DFT-PBEsol run on ReLi3O4 [Imm2] finished: atomic volume = 12 Å^3/atom
HSE06+D3(BJ) run on BaSbTe2F [C2/m] finished: theoretical min. direct gap = 0.578 eV
DFT-r2SCAN run on GaLu4Zn3 [P4/mmm] finished: near-Fermi-level density of states (DOS, window half-width ≈ 0.2 eV) = 0.572 states/eV per atom
WC run on Sn2MgPbTe4 [Cmmm] finished: atomic volume = 30 Å^3/atom
DFT-HSE06 run on In5Ga2AlN8 [P3m1], +1.12% shear strain between [1-100] and [11-20] finished: average nearest-neighbor distance = 2.018 Å, min. Ga–1NN distance = 1.925 Å, longest Ga bond length in the first coordination shell = 2.048 Å
DFT-HSE06 run on ZnSiO3 [Pmma] finished: theoretical min. direct gap = 4.601 eV
WC run on TiPd2Ag4 [C2/m] finished: near-Fermi-level density of states (DOS, window half-width ≈ 0.2 eV) = 0.476 states/eV per atom
DFT-PBEsol run on InCu2AgCo2 [P-6m2] finished: near-Fermi-level density of states (DOS, window half-width ≈ 0.2 eV) = 1.212 states/eV per atom, spin polarisation in the vicinity of the Fermi level = -65.90 %, highest spin moment of any atom = 1.379 Bohr magnetons
r2SCAN+D3(BJ)-ATM run on C18H10Cl2 [P-1], pressurized to 1 GPa finished: harmonic mean of the directional hole effective masses = 2.678 m0
DFT-PBEsol run on TlNa2SbO4 [I-42m] (remark: without LO-TO splitting) finished: top zone-centre optical mode = 699 cm^-1
LDA (VWN) run on UIrGe2 [Immm] finished: near-Fermi-level density of states (DOS, window half-width ≈ 0.4 eV) = 1.745 states/eV per atom, spin polarisation in the vicinity of the Fermi level = 68.81 %, highest spin moment of any atom = 1.810 Bohr magnetons
DFT-HSE06 run on C5FeO5 [C2/c] (remark: doubtful) finished: harmonic mean of the directional hole effective masses = 5.717 m0